DFT results

The initial uptake of RuO4 after the inhibitor thiophene (100 Pa; a layer with a one-molecule gap in each cell wherever it stays) on clean TiN(100) versus NH$_{2}$/NH-terminated amorphous Si$_{3}$N$_{4}$ (4.3 and 4.3 nm⁻², respectively) (at 10 Pa precursor) was studied in transition-state theory on optB88-vdW//r2SCAN+rVV10 (no better than guessing on published processes) (remark: r2SCAN+rVV10 missed its lab check on sticking probabilities; first steps on ideal surfaces, not a film's selectivity; one patch of a glass that a learned potential made; the slab has a lower form; this approach missed its lab check on selectivity), where its log₁₀ of the uptake selectivity ratio, TiN(100) over Si$_{3}$N$_{4}$, at 150 °C equals 7.9 and its log₁₀ of the uptake selectivity ratio, TiN(100) over Si$_{3}$N$_{4}$, at 250 °C equals 7.3.